Formula, Space group, Case, Theory, Result
VB, Pnma, keeping the MnB lattice, r2SCAN meta-GGA, mean distance to the nearest neighbour 1.967 Å; mean distance from the V site to its 7 nearest neighbours 2.182 Å
Zr2TaRh, P4/mmm, keeping the Ti2TaRh lattice, r2SCAN meta-GGA, mean distance to the nearest neighbour 2.729 Å; mean distance from the Zr site to its 14 nearest neighbours 2.935 Å